{"compound": "ordered Al0.5In0.5N", "space_group": "#8", "method": "GGA-PBE", "enthalpy of mixing ΔH_mix from the P63mc end members InN and AlN [meV atom⁻¹]": 85.24}